Calculated properties

According to DFT-r2SCAN, a substitutional Se impurity at the Sb site in As₃In₅NSb (No. 160) (substituted fraction x = 1/4) has a substitution energy of -1.17 eV.